Calculated properties

Task: estimate the PBE result for BaSb2 [P21/m].
Answer: shortest Ba–X distance (X any atom) 3.555 Å